{"compound": "amorphous In2O3", "system": "O atom (bonded to 3 In; 3.18 Å from the defect) at an O vacancy (charge 0; the missing O was bonded to 4 In; nearest metals In at 1.8 Å, In at 1.9 Å, In at 2.2 Å, In at 2.9 Å and In at 3.5 Å)", "method": "r²SCAN", "remark": "not checked against measurements; a learned potential made the glass; it may ionize in a larger cell; with the core hole its sign may differ", "initial-state O 1s binding-energy shift (relative to its element's mean in the defect-free film) [eV]": -0.23, "initial-state O 1s binding-energy shift (relative to the same atom without the defect) [eV]": 0.01}
{"compound": "Ga-Zn-O in the amorphous phase (Ga:Zn at. ratio 2:1)", "system": "O atom (bonded to 1 Ga and 2 Zn; to 2 Ga and 2 Zn without the defect; 2.16 Å from the defect) at interstitial H (charge +1; as a hydroxyl; nearest metals Ga at 2.5 Å, Zn at 2.6 Å, Ga at 3.2 Å, Zn at 3.3 Å and Ga at 3.3 Å)", "method": "r²SCAN", "remark": "not checked against measurements; a learned potential made the glass; includes a lasting rearrangement of the glass; without the cell's charged background, about 0.2 eV higher per unit of positive charge; with the core hole its sign may differ", "initial-state O 1s binding-energy shift (relative to its element's mean in the defect-free film) [eV]": 0.04, "initial-state O 1s binding-energy shift (relative to the same atom without the defect) [eV]": -0.97}
{"compound": "amorphous In-Ga-Zn oxide (In:Ga:Zn = 3:2:1)", "system": "O atom (bonded to 2 Ga and 1 Zn; 3.10 Å from the defect) at interstitial H (charge -1; as a hydroxyl; nearest metals Zn at 2.4 Å, Zn at 2.6 Å, Ga at 2.7 Å, In at 2.7 Å and In at 3.0 Å)", "method": "r²SCAN", "remark": "not checked against measurements; a learned potential made the glass; metals trap two of the electrons, and in HSE06 such forms are almost never as stable as charge +1; includes a lasting rearrangement of the glass; without the cell's charged background, about 0.2 eV higher per unit of positive charge; with the core hole its sign may differ", "initial-state O 1s binding-energy shift (relative to its element's mean in the defect-free film) [eV]": -0.29, "initial-state O 1s binding-energy shift (relative to the same atom without the defect) [eV]": -0.38}
{"compound": "In-Ga-O in the amorphous phase (In:Ga at. ratio 1:2)", "system": "O atom (bonded to 1 In and 2 Ga; 3.64 Å from the defect) at interstitial H (charge +1; as a hydroxyl; nearest metals Ga at 2.3 Å, In at 2.4 Å, In at 2.6 Å, Ga at 2.7 Å and In at 2.9 Å)", "method": "r²SCAN", "remark": "not checked against measurements; a learned potential made the glass; without the cell's charged background, about 0.2 eV higher per unit of positive charge; with the core hole its sign may differ", "initial-state O 1s binding-energy shift (relative to its element's mean in the defect-free film) [eV]": -0.17, "initial-state O 1s binding-energy shift (relative to the same atom without the defect) [eV]": 0.01}
{"compound": "In-Ga-O in the amorphous phase (In:Ga at. ratio 1:5)", "system": "O atom (bonded to 3 Ga; 3.68 Å from the defect) at an O vacancy holding one H (charge +1; as H on metal; the missing O was bonded to 3 Ga; nearest metals Ga at 1.7 Å, Ga at 2.1 Å, Ga at 2.2 Å, Ga at 3.4 Å and Ga at 3.6 Å)", "method": "r²SCAN", "remark": "not checked against measurements; a learned potential made the glass; the structure isn't a minimum in HSE06; without the cell's charged background, about 0.2 eV higher per unit of positive charge; with the core hole its sign may differ", "initial-state O 1s binding-energy shift (relative to its element's mean in the defect-free film) [eV]": -0.50, "initial-state O 1s binding-energy shift (relative to the same atom without the defect) [eV]": -0.01}
{"compound": "In-Ga-O in the amorphous phase (In:Ga at. ratio 3:1)", "system": "O atom (bonded to 4 In; 3.02 Å from the defect) at an O vacancy with one H 3.2 Å away (charge -1; as H on metal; the missing O was bonded to 4 In; the metals nearest to the vacant site are In at 1.8 Å, In at 1.8 Å, In at 2.4 Å, In at 3.8 Å and In at 3.8 Å)", "method": "r²SCAN", "remark": "not checked against measurements; a learned potential made the glass; metals trap two of the electrons, and in HSE06 such forms are almost never as stable as charge +1; without the cell's charged background, about 0.2 eV higher per unit of positive charge; with the core hole its sign may differ", "initial-state O 1s binding-energy shift (relative to its element's mean in the defect-free film) [eV]": 0.26, "initial-state O 1s binding-energy shift (relative to the same atom without the defect) [eV]": -0.09}
{"compound": "In-Zn-O in the amorphous phase (In:Zn at. ratio 2:1)", "system": "O atom (bonded to 2 In and 2 Zn; 3.95 Å from the defect) at an O vacancy holding one H (charge -1; as H on metal; the missing O was bonded to 3 In and 1 Zn; nearest metals In at 1.8 Å, In at 2.3 Å, Zn at 2.7 Å, In at 3.7 Å and In at 3.8 Å)", "method": "r²SCAN", "remark": "not checked against measurements; a learned potential made the glass; it may ionize in a larger cell; metals trap two of the electrons, and in HSE06 such forms are almost never as stable as charge +1; without the cell's charged background, about 0.2 eV higher per unit of positive charge; with the core hole its sign may differ", "initial-state O 1s binding-energy shift (relative to its element's mean in the defect-free film) [eV]": 0.20, "initial-state O 1s binding-energy shift (relative to the same atom without the defect) [eV]": -0.27}
{"compound": "a-Ga₂O₃", "system": "O atom (bonded to 3 Ga; 2.87 Å from the defect) at an O vacancy with one H 3.0 Å away (charge -1; as H on metal; the missing O was bonded to 3 Ga; the metals nearest to the vacant site are Ga at 1.5 Å, Ga at 1.8 Å, Ga at 2.3 Å, Ga at 3.2 Å and Ga at 3.5 Å)", "method": "r²SCAN", "remark": "not checked against measurements; a learned potential made the glass; metals trap two of the electrons; without the cell's charged background, about 0.2 eV higher per unit of positive charge; with the core hole its sign may differ", "initial-state O 1s binding-energy shift (relative to its element's mean in the defect-free film) [eV]": -0.08, "initial-state O 1s binding-energy shift (relative to the same atom without the defect) [eV]": 0.03}
{"compound": "Ga-Zn-O in the amorphous phase (Ga:Zn at. ratio 5:1)", "system": "O atom (bonded to 3 Ga and 1 Zn; 2.43 Å from the defect) at an O vacancy (charge +2; the missing O was bonded to 3 Ga; nearest metals Ga at 2.6 Å, Ga at 2.7 Å, Ga at 2.8 Å, Ga at 3.0 Å and Ga at 3.4 Å)", "method": "r²SCAN", "remark": "not checked against measurements; a learned potential made the glass; without the cell's charged background, about 0.2 eV higher per unit of positive charge; with the core hole its sign may differ", "initial-state O 1s binding-energy shift (relative to its element's mean in the defect-free film) [eV]": 0.17, "initial-state O 1s binding-energy shift (relative to the same atom without the defect) [eV]": 0.23}
{"compound": "amorphous In-Ga-Zn oxide (In:Ga:Zn = 2:3:1)", "system": "O atom (bonded to 2 In and 1 Ga; 3.62 Å from the defect) at interstitial H (charge +1; as a hydroxyl; nearest metals Ga at 2.3 Å, Ga at 2.6 Å, In at 2.6 Å, In at 3.0 Å and Ga at 3.0 Å)", "method": "r²SCAN", "remark": "not checked against measurements; a learned potential made the glass; without the cell's charged background, about 0.2 eV higher per unit of positive charge; with the core hole its sign may differ", "initial-state O 1s binding-energy shift (relative to its element's mean in the defect-free film) [eV]": 0.15, "initial-state O 1s binding-energy shift (relative to the same atom without the defect) [eV]": 0.54}
{"compound": "amorphous 4:1:1 indium-gallium-zinc oxide", "system": "O atom (bonded to 4 In; 3.12 Å from the defect) at an O vacancy with one H 3.7 Å away (charge -1; as H on metal; the missing O was bonded to 4 In; the metals nearest to the vacant site are Ga at 1.7 Å, In at 1.7 Å, In at 1.8 Å, In at 3.2 Å and Zn at 3.6 Å)", "method": "r²SCAN", "remark": "not checked against measurements; a learned potential made the glass; it may ionize in a larger cell; metals trap two of the electrons, and in HSE06 such forms are almost never as stable as charge +1; without the cell's charged background, about 0.2 eV higher per unit of positive charge; with the core hole its sign may differ", "initial-state O 1s binding-energy shift (relative to its element's mean in the defect-free film) [eV]": 0.15, "initial-state O 1s binding-energy shift (relative to the same atom without the defect) [eV]": 0.28}
{"compound": "amorphous 3:1:1 indium-gallium-zinc oxide", "system": "O atom (bonded to 2 In and 1 Ga; 2.66 Å from the defect) at an O vacancy (charge 0; the missing O was bonded to 2 In, 1 Ga and 1 Zn; nearest metals Ga at 1.4 Å, In at 2.0 Å, In at 2.2 Å, Zn at 2.6 Å and Ga at 3.2 Å)", "method": "r²SCAN", "remark": "not checked against measurements; a learned potential made the glass; it may ionize in a larger cell; with the core hole its sign may differ", "initial-state O 1s binding-energy shift (relative to its element's mean in the defect-free film) [eV]": 0.07, "initial-state O 1s binding-energy shift (relative to the same atom without the defect) [eV]": 0.15}
{"compound": "amorphous 1:3:6 indium-gallium-zinc oxide", "system": "O atom (neighbours Ga at 1.88 Å (which has 4 O), Zn at 2.06 Å (4 O), Zn at 2.09 Å (4 O), In at 2.17 Å (5 O); 2.38 Å from the defect) at an O vacancy (charge +2; the missing O was bonded to 1 Ga and 3 Zn; nearest metals Zn at 2.2 Å, Ga at 2.3 Å, Zn at 2.5 Å, Zn at 2.6 Å and Ga at 3.1 Å)", "method": "r²SCAN", "remark": "not checked against measurements; a learned potential made the glass; includes a lasting rearrangement of the glass; without the cell's charged background, about 0.2 eV higher per unit of positive charge; with the core hole its sign may differ", "initial-state O 1s binding-energy shift (relative to its element's mean in the defect-free film) [eV]": 0.66, "initial-state O 1s binding-energy shift (relative to the same atom without the defect) [eV]": 0.50}
{"compound": "amorphous 5:1:3 indium-gallium-zinc oxide", "system": "O atom (bonded to 2 In and 1 Zn; to 3 In and 1 Zn without the defect; 3.44 Å from the defect) at an O vacancy (charge +2; the missing O was bonded to 3 In and 1 Zn; nearest metals Zn at 2.1 Å, In at 2.5 Å, In at 2.6 Å, In at 2.8 Å and Zn at 3.1 Å)", "method": "r²SCAN", "remark": "not checked against measurements; a learned potential made the glass; includes a lasting rearrangement of the glass; without the cell's charged background, about 0.2 eV higher per unit of positive charge; with the core hole its sign may differ", "initial-state O 1s binding-energy shift (relative to its element's mean in the defect-free film) [eV]": -0.50, "initial-state O 1s binding-energy shift (relative to the same atom without the defect) [eV]": -0.10}
{"compound": "In-Ga-O in the amorphous phase (In:Ga at. ratio 1:1)", "system": "O atom (bonded to 1 In and 2 Ga; 2.77 Å from the defect) at interstitial H (charge -1; as H on metal; nearest metals Ga at 1.6 Å, In at 2.0 Å, Ga at 2.7 Å, In at 2.7 Å and Ga at 3.3 Å)", "method": "r²SCAN", "remark": "not checked against measurements; a learned potential made the glass; usually not the lowest form at this charge; without the cell's charged background, about 0.2 eV higher per unit of positive charge; with the core hole its sign may differ", "initial-state O 1s binding-energy shift (relative to its element's mean in the defect-free film) [eV]": 0.13, "initial-state O 1s binding-energy shift (relative to the same atom without the defect) [eV]": -0.03}
{"compound": "a-InGaZnO₄", "system": "O atom (bonded to 2 Ga and 1 Zn; 2.76 Å from the defect) at an O vacancy holding one H (charge -1; as H on metal; the missing O was bonded to 2 Ga and 1 Zn; nearest metals Ga at 1.5 Å, Ga at 1.5 Å, Zn at 2.0 Å, Zn at 3.8 Å and In at 3.8 Å)", "method": "r²SCAN", "remark": "not checked against measurements; a learned potential made the glass; metals trap two of the electrons, and in HSE06 such forms are almost never as stable as charge +1; without the cell's charged background, about 0.2 eV higher per unit of positive charge; with the core hole its sign may differ", "initial-state O 1s binding-energy shift (relative to its element's mean in the defect-free film) [eV]": 0.44, "initial-state O 1s binding-energy shift (relative to the same atom without the defect) [eV]": -0.25}
{"compound": "Ga-Zn-O in the amorphous phase (Ga:Zn at. ratio 1:1)", "system": "O atom (neighbours Ga at 1.84 Å (which has 4 O), Ga at 1.93 Å (5 O), Zn at 2.02 Å (4 O); 2.47 Å from the defect) at an O vacancy with one H 2.4 Å away (charge -1; as H on metal; the missing O was bonded to 1 Ga and 2 Zn; the metals nearest to the vacant site are Ga at 1.4 Å, Zn at 1.6 Å, Zn at 1.7 Å, Ga at 3.3 Å and Ga at 3.4 Å)", "method": "r²SCAN", "remark": "not checked against measurements; a learned potential made the glass; metals trap two of the electrons; without the cell's charged background, about 0.2 eV higher per unit of positive charge; with the core hole its sign may differ", "initial-state O 1s binding-energy shift (relative to its element's mean in the defect-free film) [eV]": -0.72, "initial-state O 1s binding-energy shift (relative to the same atom without the defect) [eV]": -1.04}
{"compound": "amorphous 1:4:1 indium-gallium-zinc oxide", "system": "O atom (bonded to 1 In and 2 Ga; 3.49 Å from the defect) at an O vacancy holding one H (charge -1; as H on metal; the missing O was bonded to 2 Ga and 1 Zn; nearest metals Zn at 1.6 Å, Ga at 1.7 Å, Ga at 1.9 Å, Ga at 3.2 Å and Ga at 3.2 Å)", "method": "r²SCAN", "remark": "not checked against measurements; a learned potential made the glass; metals trap two of the electrons, and in HSE06 such forms are almost never as stable as charge +1; without the cell's charged background, about 0.2 eV higher per unit of positive charge; with the core hole its sign may differ", "initial-state O 1s binding-energy shift (relative to its element's mean in the defect-free film) [eV]": 0.18, "initial-state O 1s binding-energy shift (relative to the same atom without the defect) [eV]": -0.42}
{"compound": "In-Zn-O in the amorphous phase (In:Zn at. ratio 1:2)", "system": "O atom (bonded to 3 Zn; to 1 In and 3 Zn without the defect; 3.32 Å from the defect) at interstitial H (charge -1; as H on metal; nearest metals Zn at 1.6 Å, In at 1.9 Å, Zn at 2.1 Å, Zn at 2.6 Å and Zn at 3.2 Å)", "method": "r²SCAN", "remark": "not checked against measurements; a learned potential made the glass; usually not the lowest form at this charge; without the cell's charged background, about 0.2 eV higher per unit of positive charge; with the core hole its sign may differ", "initial-state O 1s binding-energy shift (relative to its element's mean in the defect-free film) [eV]": -0.48, "initial-state O 1s binding-energy shift (relative to the same atom without the defect) [eV]": -0.35}
{"compound": "amorphous 1:1:2 indium-gallium-zinc oxide", "system": "O atom (bonded to 1 Ga and 3 Zn; 3.84 Å from the defect) at an O vacancy (charge +2; the missing O was bonded to 4 Zn; nearest metals Zn at 1.9 Å, Zn at 2.2 Å, Zn at 2.4 Å, Zn at 2.7 Å and Zn at 2.9 Å)", "method": "r²SCAN", "remark": "not checked against measurements; a learned potential made the glass; without the cell's charged background, about 0.2 eV higher per unit of positive charge; with the core hole its sign may differ", "initial-state O 1s binding-energy shift (relative to its element's mean in the defect-free film) [eV]": 0.29, "initial-state O 1s binding-energy shift (relative to the same atom without the defect) [eV]": -0.11}
{"compound": "Ga-Zn-O in the amorphous phase (Ga:Zn at. ratio 1:2)", "system": "O atom (bonded to 1 Ga and 3 Zn; 3.29 Å from the defect) at an O vacancy holding one H (charge -1; as H on metal; the missing O was bonded to 2 Ga and 1 Zn; nearest metals Zn at 1.8 Å, Ga at 1.9 Å, Ga at 2.1 Å, Zn at 2.7 Å and Ga at 3.4 Å)", "method": "r²SCAN", "remark": "not checked against measurements; a learned potential made the glass; metals trap two of the electrons, and in HSE06 such forms are almost never as stable as charge +1; without the cell's charged background, about 0.2 eV higher per unit of positive charge; with the core hole its sign may differ", "initial-state O 1s binding-energy shift (relative to its element's mean in the defect-free film) [eV]": 0.36, "initial-state O 1s binding-energy shift (relative to the same atom without the defect) [eV]": -0.31}
{"compound": "Ga-Zn-O in the amorphous phase (Ga:Zn at. ratio 1:5)", "system": "O atom (bonded to 3 Zn; 2.94 Å from the defect) at an O vacancy holding one H (charge -1; as H on metal; the missing O was bonded to 1 Ga and 2 Zn; nearest metals Ga at 1.5 Å, Zn at 1.5 Å, Zn at 1.9 Å, Zn at 3.1 Å and Zn at 3.2 Å)", "method": "r²SCAN", "remark": "not checked against measurements; a learned potential made the glass; it may ionize in a larger cell; metals trap two of the electrons, and in HSE06 such forms are almost never as stable as charge +1; without the cell's charged background, about 0.2 eV higher per unit of positive charge; with the core hole its sign may differ", "initial-state O 1s binding-energy shift (relative to its element's mean in the defect-free film) [eV]": -1.07, "initial-state O 1s binding-energy shift (relative to the same atom without the defect) [eV]": -0.21}
{"compound": "amorphous In-Ga-Zn oxide (In:Ga:Zn = 2:1:3)", "system": "O atom (bonded to 2 In and 2 Zn; 2.95 Å from the defect) at an O vacancy holding two H (charge 0; as two H on metals; the missing O was bonded to 1 Ga and 3 Zn; nearest metals Zn at 1.9 Å, Zn at 2.0 Å, Zn at 2.5 Å, Ga at 3.2 Å and Zn at 3.3 Å)", "method": "r²SCAN", "remark": "not checked against measurements; a learned potential made the glass; with the core hole its sign may differ", "initial-state O 1s binding-energy shift (relative to its element's mean in the defect-free film) [eV]": -0.32, "initial-state O 1s binding-energy shift (relative to the same atom without the defect) [eV]": 0.02}
{"compound": "In-Ga-O in the amorphous phase (In:Ga at. ratio 2:1)", "system": "O atom (bonded to 2 In and 1 Ga; 3.26 Å from the defect) at an O vacancy (charge 0; the missing O was bonded to 2 In and 2 Ga; nearest metals Ga at 1.6 Å, Ga at 1.7 Å, In at 2.6 Å, In at 2.8 Å and Ga at 3.4 Å)", "method": "r²SCAN", "remark": "not checked against measurements; a learned potential made the glass; includes a lasting rearrangement of the glass; with the core hole its sign may differ", "initial-state O 1s binding-energy shift (relative to its element's mean in the defect-free film) [eV]": 0.15, "initial-state O 1s binding-energy shift (relative to the same atom without the defect) [eV]": -0.13}
{"compound": "amorphous 10:1:1 indium-gallium-zinc oxide", "system": "O atom (bonded to 4 In; 3.28 Å from the defect) at an O vacancy with one H 2.5 Å away (charge -1; as H on metal; the missing O was bonded to 2 In and 1 Ga; the metals nearest to the vacant site are In at 1.4 Å, Ga at 1.6 Å, In at 2.2 Å, In at 3.2 Å and In at 3.5 Å)", "method": "r²SCAN", "remark": "not checked against measurements; a learned potential made the glass; metals trap two of the electrons, and in HSE06 such forms are almost never as stable as charge +1; without the cell's charged background, about 0.2 eV higher per unit of positive charge; with the core hole its sign may differ", "initial-state O 1s binding-energy shift (relative to its element's mean in the defect-free film) [eV]": 0.30, "initial-state O 1s binding-energy shift (relative to the same atom without the defect) [eV]": 0.26}
{"compound": "In-Zn-O in the amorphous phase (In:Zn at. ratio 1:5)", "system": "O atom (neighbours Zn at 1.91 Å (which has 4 O), Zn at 1.94 Å (4 O), Zn at 2.00 Å (4 O), Zn at 2.01 Å (3 O); 2.55 Å from the defect) at interstitial H (charge -1; as H on metal; nearest metals Zn at 1.7 Å, Zn at 1.8 Å, Zn at 2.2 Å, Zn at 2.7 Å and Zn at 2.7 Å)", "method": "r²SCAN", "remark": "not checked against measurements; a learned potential made the glass; usually not the lowest form at this charge; without the cell's charged background, about 0.2 eV higher per unit of positive charge; with the core hole its sign may differ", "initial-state O 1s binding-energy shift (relative to its element's mean in the defect-free film) [eV]": 0.07, "initial-state O 1s binding-energy shift (relative to the same atom without the defect) [eV]": -0.51}
{"compound": "amorphous 1:2:1 indium-gallium-zinc oxide", "system": "O atom (bonded to 2 In, 1 Ga and 1 Zn; 2.99 Å from the defect) at an O vacancy holding two H (charge 0; as two H on metals; the missing O was bonded to 2 Ga and 1 Zn; nearest metals Zn at 1.7 Å, Ga at 1.9 Å, Ga at 2.1 Å, Ga at 3.1 Å and Zn at 3.3 Å)", "method": "r²SCAN", "remark": "not checked against measurements; a learned potential made the glass; with the core hole its sign may differ", "initial-state O 1s binding-energy shift (relative to its element's mean in the defect-free film) [eV]": 0.12, "initial-state O 1s binding-energy shift (relative to the same atom without the defect) [eV]": 0.18}
{"compound": "amorphous In-Zn oxide (In:Zn = 5:1)", "system": "O atom (bonded to 3 In and 1 Zn; 2.47 Å from the defect) at an O vacancy holding one H (charge +1; as H on metal; the missing O was bonded to 3 In; nearest metals In at 2.0 Å, In at 2.0 Å, In at 2.2 Å, Zn at 3.3 Å and In at 3.6 Å)", "method": "r²SCAN", "remark": "not checked against measurements; a learned potential made the glass; without the cell's charged background, about 0.2 eV higher per unit of positive charge; with the core hole its sign may differ", "initial-state O 1s binding-energy shift (relative to its element's mean in the defect-free film) [eV]": 0.67, "initial-state O 1s binding-energy shift (relative to the same atom without the defect) [eV]": 0.46}
{"compound": "amorphous 2:1:1 indium-gallium-zinc oxide", "system": "O atom (bonded to 2 In and 1 Zn; to 3 In and 1 Zn without the defect; 2.78 Å from the defect) at an O vacancy with one H 3.4 Å away (charge -1; as H on metal; the missing O was bonded to 3 In and 1 Zn; the metals nearest to the vacant site are Ga at 1.6 Å, In at 1.7 Å, In at 2.4 Å, Zn at 3.0 Å and In at 3.6 Å)", "method": "r²SCAN", "remark": "not checked against measurements; a learned potential made the glass; metals trap two of the electrons, and in HSE06 such forms are almost never as stable as charge +1; without the cell's charged background, about 0.2 eV higher per unit of positive charge; with the core hole its sign may differ", "initial-state O 1s binding-energy shift (relative to its element's mean in the defect-free film) [eV]": -0.13, "initial-state O 1s binding-energy shift (relative to the same atom without the defect) [eV]": -0.07}
{"compound": "In-Zn-O in the amorphous phase (In:Zn at. ratio 1:1)", "system": "O atom (bonded to 2 In and 2 Zn; 3.23 Å from the defect) at an O vacancy with one H 4.2 Å away (charge +1; as H on metal; the missing O was bonded to 3 In and 1 Zn; the metals nearest to the vacant site are In at 2.0 Å, In at 2.3 Å, In at 2.5 Å, Zn at 2.6 Å and Zn at 2.6 Å)", "method": "r²SCAN", "remark": "not checked against measurements; a learned potential made the glass; without the cell's charged background, about 0.2 eV higher per unit of positive charge; with the core hole its sign may differ", "initial-state O 1s binding-energy shift (relative to its element's mean in the defect-free film) [eV]": 0.22, "initial-state O 1s binding-energy shift (relative to the same atom without the defect) [eV]": 0.07}
{"compound": "amorphous 1:3:2 indium-gallium-zinc oxide", "system": "O atom (bonded to 1 In, 1 Ga and 1 Zn; 3.33 Å from the defect) at an O vacancy (charge 0; the missing O was bonded to 1 In and 2 Ga; nearest metals Ga at 1.8 Å, In at 1.8 Å, Ga at 2.8 Å, Ga at 3.3 Å and Zn at 3.3 Å)", "method": "r²SCAN", "remark": "not checked against measurements; a learned potential made the glass; with the core hole its sign may differ", "initial-state O 1s binding-energy shift (relative to its element's mean in the defect-free film) [eV]": -0.23, "initial-state O 1s binding-energy shift (relative to the same atom without the defect) [eV]": -0.24}